Computed values

VMo₂WS₈ [Pmm2], neutral Mo vacancy defect (site 2 of 2), 24-atom cell / PBE+D3(BJ) / density of states N(E) averaged over approximately EF ± 0.4 eV: 0.605 states/eV per atom / net spin magnetic moment per cell: 0.055 μ_B / maximum site-projected spin moment: 0.006 μ_B
ordered Si₀.₅Sn₀.₅ [P3m1] / r2SCAN+rVV10 / density of states N(E) averaged over approximately EF ± 0.4 eV: 0.147 states/eV per atom
Hg₃Ca₃AsP₂ [P6̄2m] / r2SCAN / density of states N(E) averaged over approximately EF ± 0.4 eV: 0.353 states/eV per atom
Nb2S3Se [P3m1] / GFN1-xTB (tight binding) / density of states N(E) averaged over approximately EF ± 0.4 eV: 0.977 states/eV per atom
Ti₂CGe MAX phase [P6₃/mmc] / PBEsol / density of states N(E) averaged over approximately EF ± 0.4 eV: 0.398 states/eV per atom
CoAl [P4/mmm] / PBE / density of states N(E) averaged over approximately EF ± 0.4 eV: 0.399 states/eV per atom
L21 InAu₂Lu, Al-on-In substitution, 12.5% Al / LDA / density of states N(E) averaged over approximately EF ± 0.4 eV: 0.366 states/eV per atom
MoW₅ [Cmmm], Ta-on-W substitution (site 2 of 3), 20% Ta / LDA / density of states N(E) averaged over approximately EF ± 0.4 eV: 0.473 states/eV per atom
Ta3NbC4 [P-6m2], neutral Ta-on-Nb antisite, 32-atom cell / PBE / density of states N(E) averaged over approximately EF ± 0.4 eV: 0.394 states/eV per atom
Ga₃PAsSb [P3m1] / r2SCAN / density of states N(E) averaged over approximately EF ± 0.4 eV: 0.028 states/eV per atom
Ag₅Mg₂ [Immm], Au-on-Mg substitution, 25% Au / revTPSS / density of states N(E) averaged over approximately EF ± 0.4 eV: 0.281 states/eV per atom
CsCl-type nickel monoaluminide, neutral Ni vacancy defect, 32-atom cell / PBEsol / density of states N(E) averaged over approximately EF ± 0.4 eV: 0.428 states/eV per atom
Ta3NbC3 [R3m] / PBEsol / density of states N(E) averaged over approximately EF ± 0.4 eV: 0.331 states/eV per atom
Al₅CuMoW [P4/mmm] / PBE / density of states N(E) averaged over approximately EF ± 0.4 eV: 0.172 states/eV per atom
CaMg3 [Fm-3m], Au substituting for Mg (next to 8 Mg), 1 in 24 / PBE / density of states N(E) averaged over approximately EF ± 0.4 eV: 0.467 states/eV per atom
Au2PbP2 [Cmcm], neutral Au-on-Pb antisite, 30-atom cell / PBEsol / density of states N(E) averaged over approximately EF ± 0.4 eV: 0.310 states/eV per atom
Sn₂Cu₂AgNi₃ [Cmmm], Zn-on-Cu substitution (next to 8 Ni and 4 Sn), 12.5% Zn / r2SCAN / density of states N(E) averaged over approximately EF ± 0.4 eV: 0.447 states/eV per atom
MoHfN₂ [P6̄m2], B-on-N substitution, 1 in 18 / LDA / density of states N(E) averaged over approximately EF ± 0.4 eV: 0.259 states/eV per atom
ordered PtS₀.₅SeTe₀.₅ [P3m1] / PBE+D3(BJ) (remark: doubtful) / density of states N(E) averaged over approximately EF ± 0.4 eV: 0.293 states/eV per atom
Zr2CS MAX phase [P63/mmc] / LAK / density of states N(E) averaged over approximately EF ± 0.4 eV: 0.243 states/eV per atom
PbSiGe₂ [P4̄m2] / rSCAN / density of states N(E) averaged over approximately EF ± 0.4 eV: 0.082 states/eV per atom
ordered Ta₁.₅Nb₁.₅Sn [Pmm2], Zr-on-Ta substitution (site 2 of 2), 8.33% Zr / LDA (remark: doubtful) / density of states N(E) averaged over approximately EF ± 0.4 eV: 1.005 states/eV per atom
La3Ag4Sn4 [C2/m], Y substituting for La (6-fold site), 1 in 9 / r2SCAN / density of states N(E) averaged over approximately EF ± 0.4 eV: 0.254 states/eV per atom
WC-type tantalum monoarsenide, C-on-As substitution, under +1.5% of biaxial strain in the (0001) plane, 25% C / PW91 / density of states N(E) averaged over approximately EF ± 0.4 eV: 0.458 states/eV per atom